MgPb2S3 (P3m1); PET-OMAD-S (machine-learned potential) (remark: without LO-TO splitting); top optical phonon 362 cm-1
RhPd5 (P4/mmm, No. 123), biaxially strained by -2% in the (100) plane; r²SCAN (remark: without LO-TO splitting); top optical phonon 234 cm-1
ZnAlSbTe (R3m, No. 160), under uniaxial strain of +2% in the [1-100] direction; r²SCAN (remark: without LO-TO splitting); top optical phonon 317 cm-1
HfAgSn2 (P4/mmm); GGA-PBEsol (remark: without LO-TO splitting); top optical phonon 165 cm-1
Nb4AlC2As (P-6m2, No. 187); GGA-PBEsol (remark: without LO-TO splitting); top optical phonon 638 cm-1
SrOs2O6 (P-31m); HSE12 (remark: without LO-TO splitting); top optical phonon 703 cm-1
Sc5InYN7 (R3m); r²SCAN (remark: without LO-TO splitting); top optical phonon 646 cm-1
BaLaNO (R3m, No. 160), +1.5% (10-10) biaxial strain, out-of-plane dimension fixed; r²SCAN (remark: without LO-TO splitting); top optical phonon 438 cm-1
RbKNaTiOF5 (Imm2, No. 44); GGA-PBEsol (remark: without LO-TO splitting); top optical phonon 865 cm-1
Cd2ZnS2Te (Imm2, No. 44); Stillinger-Weber (force field) (remark: without LO-TO splitting); top optical phonon 423 cm-1
Cd3Hg2SeTe4 (R3m, No. 160), biaxially strained by -2.4% in the (10-10) plane; r²SCAN (remark: without LO-TO splitting); top optical phonon 170 cm-1
SrPtSO6 (P312, No. 149); r²SCAN (remark: without LO-TO splitting); top optical phonon 751 cm-1
Li2SrSiO4 (I-42m, No. 121); GGA-PBEsol (remark: without LO-TO splitting); top optical phonon 857 cm-1
NaK2Rb2F5 (C2/m, No. 12); r²SCAN (remark: without LO-TO splitting); top optical phonon 281 cm-1
NaLiZnSe2 (P3m1, No. 156); GGA-PBEsol (remark: without LO-TO splitting); top optical phonon 386 cm-1
AcSCl (F-43m), -0.5% biaxial strain in the (111) plane; BEEF-vdW (remark: without LO-TO splitting); top optical phonon 216 cm-1
Au2Al2SeS3 (C2, No. 5), cell parameters taken from Ag2Al2SeS3; MACE-MPA-0 (machine-learned potential) (remark: without LO-TO splitting); top optical phonon 381 cm-1
Hf2PtSSe5 (P3m1), at 4 GPa; rev-vdW-DF2 (remark: without LO-TO splitting); top optical phonon 328 cm-1
CdZn3Se3Te (Cm, No. 8), under uniaxial strain of -1.5% in the [001] direction; Stillinger-Weber (force field) (remark: without LO-TO splitting); top optical phonon 320 cm-1
NaBeN (P6_3/mmc, No. 194); GGA-PBEsol (remark: without LO-TO splitting); top optical phonon 792 cm-1
TaFeCoSi (F-43m, No. 216); HSE (remark: without LO-TO splitting); top optical phonon 289 cm-1
HfNi2Si2 (I4/mmm, No. 139); PET-OMAD-S (machine-learned potential) (remark: without LO-TO splitting); top optical phonon 522 cm-1
ZnSiO3 (Amm2); HSE (remark: without LO-TO splitting); top optical phonon 1011 cm-1
Ti5W (P-1, No. 2); r²SCAN (remark: without LO-TO splitting); top optical phonon 245 cm-1